First-principles data

A substitutional nitrogen impurity at the oxygen site (N_O) in cubic Ni₂SiO₄ [Fd3̄m] (1-in-16 replacement) was studied in PBEsol, where its net spin moment of the cell equals 15 μB and its largest spin moment on one atom equals 1.572 μB.
The (101̄0) facet of trigonal SrAu₂AgZn₂ [P3̄m1] (11.6 Å thin film) was studied in LDA, where its work function equals 4.29 eV.
Within HISS, the (001) facet of cubic Pd₄Al [P2₁3] (6.6 Å thin film) (remark: doubtful: it includes the strain energy of another functional's geometry) is found to have a surface energy of 1.51 J/m².
The (10-11) surface of Fe3Ge2 [R-3m] (8.3 Å film) was studied in r2SCAN, where its magnetic moment equals 1.49 μB per atom.
A substitutional silicon impurity at the antimony site (Si_Sb) in anti-Th3P4-type Y₄Sb₃ (1-in-12 replacement) was studied in r2SCAN, where its density of states within about 0.4 eV of the Fermi level equals 0.859 states/eV per atom.
Within r2SCAN+D4, a neutral cadmium-on-zinc antisite (Cd_Zn) in rhombohedral CdZnIn₄O₈ [R3m] (56-atom supercell) is found to have a calculated widest gap near the Fermi level of 0.960 eV and a calculated gap between filled and empty levels of 0.960 eV.
orthorhombic Sc₂In₃AlN₆ [Pmm2] was studied in r2SCAN, where its lattice constant a equals 3.178 Å, its lattice constant b equals 4.552 Å and its lattice constant c equals 9.576 Å.
Within PET-OMat-S (machine-learned potential), monoclinic NbWAl₆ [C2/m] is found to have a formation energy of -0.28 eV per atom.
Within PBEsol, a neutral copper-on-nickel antisite (Cu_Ni) in tetragonal NiCu₂In [P4/mmm] (32-atom supercell) is found to have a density of states within about 0.4 eV of the Fermi level of 0.440 states/eV per atom.
A substitutional cadmium impurity at the manganese site (Cd_Mn) in trigonal YMn₂O₆ [P3̄1m] (1-in-6 replacement) was studied in HSE06, where its net spin moment of the cell equals 10 μB and its largest spin moment on one atom equals 2.672 μB.
Within TM, orthorhombic Ni₃V₂O₈ [Cmce] (remark: doubtful: it includes the strain energy of another functional's geometry) is found to have a formation energy of -1.71 eV per atom.
A substitutional antimony impurity at the palladium site (Sb_Pd) in delafossite PdCoO₂ [R3̄m] (1-in-7 replacement) was studied in PBEsol+DMFT, where its largest lasting moment of a d shell in the paramagnet equals 0.157 μB and its largest instantaneous moment of a d shell equals 1.029 μB.